rev-vdW-DF2 predicts that a stack of 6 MoS2 monolayers in AbA/BcB/AbA/BcB/CaC/BcB order from the bottom (site order: bottom to top, uppercase = anion) (remark: not checked against measurements) has a vdW gap d_vdW between layers 1 and 2 from the bottom (atomic plane to atomic plane) of 3.016 Å, a vdW gap d_vdW between layers 2 and 3 from the bottom (atomic plane to atomic plane) of 3.016 Å, a vdW gap d_vdW between layers 3 and 4 from the bottom (atomic plane to atomic plane) of 3.015 Å, a vdW gap d_vdW between layers 4 and 5 from the bottom (atomic plane to atomic plane) of 3.015 Å and a vdW gap d_vdW between layers 5 and 6 from the bottom (atomic plane to atomic plane) of 3.016 Å.